Ge5Si2C in Cmm2, at 8 GPa / GGA-PBEsol / density of states within about 0.2 eV of the Fermi energy: 0.065 states/eV per atom
tetragonal MoAgZn₂ in P4/mmm / HSE12s / density of states within about 0.2 eV of the Fermi energy: 0.261 states/eV per atom / mean Fermi speed: 8.599 10⁵ m/s